Calculated properties

Formula; Symmetry; System; Functional; Remark; Result
manganese interstitial in amorphous HfSiO4; -; charge state +4, averaged over the lowest-energy site in each cell; r2SCAN meta-GGA; "this method missed its lab check; a learned potential made the glass; charge or spin leaves the guest in some cells"; distance from Mn to its nearest atom 1.80 Å
InP; F-43m; Mn on In's site at the P core of the 30° Shockley partial, Burgers vector 1/6⟨112⟩, line along ⟨110⟩, glide plane (111), core structure: glide set, with its core atoms paired along the line, one defect per 16.7 Å of line; r2SCAN meta-GGA; -; "distance from Mn to its nearest atom (at the core, charge -1) 2.46 Å; Löwdin charge of Mn (at the core, charge -1) 1.10 e; Hirshfeld moment of Mn (at the core, charge -1) 4.43 μB; distance of its best site from the core's centre (charge -1) 1.9 Å; excess Voronoi volume of its best site in the clean core (charge -1) 9.8 %"
manganese interstitial in amorphous HfO2; -; charge state +4, averaged over the lowest-energy site in each cell; r2SCAN meta-GGA; "this method missed its lab check; a learned potential made the glass"; distance from Mn to its nearest atom 1.82 Å